Q: What does HSEsol give for the (100) facet of CaZnGa3 (No. 107) (film thickness 8.3 Å)?
A: The electronic density of states near the Fermi level (within about 0.2 eV) is 0.352 states/eV per atom.

Q: What does DFT-r2SCAN give for the (111) facet of Cu3Au-type Pt3Sn (film thickness 6.9 Å)?
A: The calculated band gap E_g is 0.00 eV.

Task: estimate the DFT-PBEsol result for the (100) facet of Mg3Y2Co2 (No. 65) (film thickness 7.4 Å).
Answer: electronic density of states near the Fermi level (within about 0.2 eV) 1.026 states/eV per atom

Task: estimate the DFT (LDA) result for ordered CdGeAs1.5P0.5 (No. 5).
Answer: CdGeP2–CdGeAs2 mixing energy (I-42d endmembers as reference) 2.465 meV/atom